| crystal | symmetry | functional | total magnetic moment per atom [μ_B/atom] |
|---|---|---|---|
| Co₃Ge₃KLa | P4/nmm, No. 129 | r2SCAN+rVV10 | 0.0 |